Computed values

We ran r²SCAN on La3AgN3 (space group P4/mmm) and found that its K_0 is 116 GPa.
When Sc4CuSeS2 (space group P2/m) is calculated with MACE-MPA-0 (machine-learned potential), the K_0 is 87 GPa.
When Pb4Po3Te (space group Pm-3m) is calculated with HISS, the K_0 is 43 GPa.
When Fe5Pt4Ni4 (space group I4/m) is calculated with MACE-MPA-0 (machine-learned potential), the K_0 is 192 GPa.
When LiScRhPt (space group F-43m) is calculated with HSE06, the K_0 is 131 GPa.
When TaIr3Ga2 (space group P4/mmm) (at p = 5 GPa) is calculated with HSE06, the K_0 is 298 GPa.
When Ga2Sc2Se3Te3 (space group P2/m) is calculated with r2SCAN+D3(BJ), the K_0 is 31 GPa.
We ran SevenNet-l3i5 (machine-learned potential) on LiCu3 (space group Pm-3m) and found that its K_0 is 104 GPa.
We ran HSE06 on W5Mo3 (space group P4/mmm) and found that its K_0 is 318 GPa.
When Pt3Te2 (space group R32) is calculated with PBEsol, the K_0 is 123 GPa.
When Cs3KPd2H4 (space group Amm2) (with the lattice vectors of Cs3RbPd2H4) is calculated with PBEsol, the K_0 is 14 GPa.
We ran PET-OMat-S (machine-learned potential) on RbKBa2P2 (space group P-4m2) and found that its K_0 is 24 GPa.
When fergusonite lutetium orthoniobate is calculated with PBEsol, the K_0 is 163 GPa.
When Ag2CdSiSSe3 (space group Cm) is calculated with MACE-MPA-0 (machine-learned potential), the K_0 is 46 GPa.
We ran HSE06 on VCoSi (space group R-3m) and found that its K_0 is 204 GPa.
When AsNi2GaO6 (space group R3) (with the lattice vectors of SbNi2GaO6) is calculated with r²SCAN, the K_0 is 124 GPa.
When MgPdGa (space group I4mm) is calculated with r²SCAN, the K_0 is 95 GPa.
We ran PBEsol on V2WCr2 (space group R-3m) and found that its K_0 is 252 GPa.
When TiCo4Ge6 (space group I-42m) is calculated with PET-OMat-S (machine-learned potential), the K_0 is 138 GPa.
When K2BiSbO4 (space group C2) is calculated with MACE-MPA-0+D3(BJ) (machine-learned potential), the K_0 is 32 GPa.
We ran N12 on CdZn3S3Te (space group R3m) and found that its K_0 is 64 GPa.
When CuAl3P2S2 (space group P-4m2) is calculated with HSE06, the K_0 is 85 GPa.
When Fe2Co2Al (space group R-3m) is calculated with PBEsol, the K_0 is 199 GPa.
We ran PET-OMat-S (machine-learned potential) on Sc4SiPS2 (space group Cccm) and found that its K_0 is 93 GPa.
When KCrS2O8 (space group P-3) is calculated with MACE-MPA-0 (machine-learned potential), the K_0 is 34 GPa.
We ran r2SCAN+D3(BJ) on Al2TeSe (space group P3m1) and found that its K_0 is 27 GPa.
We ran MACE-MPA-0 (machine-learned potential) on MgCdZnTe3 (space group P63mc) and found that its K_0 is 38 GPa.
When ScInTe2 (space group P-3m1) is calculated with PET-MAD-S 1.6 (machine-learned potential), the K_0 is 29 GPa.
We ran vdW-DF2 on TiNAt (space group Pmmn) and found that its K_0 is 37 GPa.
When Ti2CrCN2 (space group Fmm2) is calculated with PET-OMat-S (machine-learned potential), the K_0 is 239 GPa.
We ran PET-OMAD-S (machine-learned potential) on LiZnIn (space group C2/m) and found that its K_0 is 47 GPa.
When BaPbO2 (space group P4/mmm) is calculated with r²SCAN, the K_0 is 86 GPa.